DFT results

| formula | system | method | remark | standard deviation of the site-resolved initial-state Zn 2p XPS shifts [eV] |
|---|---|---|---|---|
| amorphous SiO2 on amorphous InGaZnO4 (model 2) | mean line of the regular Zn atoms inside the amorphous InGaZnO4 in a stack | PBEsol on HSE06 geometries | one small model of the interface | 0.25 |